First-principles data

Be15Ni2Hf2 [R-3m, no. 166] was studied in r²SCAN, where its abs(CQ) for Ni equals 13.8 MHz and its maximum nickel nuclear quadrupole resonance (NQR) frequency equals 6.91 MHz.
Sc2Co3Pd [P63/mmc] was studied in r²SCAN, where its abs(CQ) for Co equals 9.88 MHz, its maximum cobalt nuclear quadrupole resonance (NQR) frequency equals 2.11 MHz, its Vzz(Pd) equals -13.3 ×10²¹ V/m², its asymmetry parameter of the electric field gradient at Pd equals 0.00, its abs(CQ) for Pd equals 213 MHz and its maximum palladium nuclear quadrupole resonance (NQR) frequency equals 63.8 MHz.
Within r²SCAN, Sc2AsO2 [I4/mmm, no. 139] is found to have an abs(CQ) for Sc of 14.7 MHz, a maximum scandium nuclear quadrupole resonance (NQR) frequency of 3.15 MHz, a Vzz(O) of 1.38 ×10²¹ V/m², an asymmetry parameter of the electric field gradient at O of 0.00, an abs(CQ) for O of 0.855 MHz and a maximum oxygen nuclear quadrupole resonance (NQR) frequency of 0.257 MHz.
Within r²SCAN, Ga2Rh3Ni [P4/mmm, no. 123] is found to have an abs(CQ) for Ga of 3.40 MHz and a maximum gallium nuclear quadrupole resonance (NQR) frequency of 1.70 MHz.
Within r²SCAN, Ir3MnSc2 [P63/mmc, no. 194] is found to have an abs(CQ) for Mn of 40.9 MHz and a maximum manganese nuclear quadrupole resonance (NQR) frequency of 12.3 MHz.
TiBO3 [C2/c, no. 15] was studied in r²SCAN+U, where its abs(CQ) for B equals 2.75 MHz and its maximum boron nuclear quadrupole resonance (NQR) frequency equals 1.38 MHz.
Within r²SCAN+rVV10, MgK2Cl4 [I4/mmm, no. 139] is found to have an abs(CQ) for Mg of 1.64 MHz and a maximum magnesium nuclear quadrupole resonance (NQR) frequency of 0.492 MHz.
Within r²SCAN, Zr4SbAsP2 [P-6m2, no. 187] is found to have an abs(CQ) for As of 11.4 MHz, a maximum arsenic nuclear quadrupole resonance (NQR) frequency of 5.69 MHz, a Vzz(P) of 0.62 ×10²¹ V/m² and an asymmetry parameter of the electric field gradient at P of 0.00.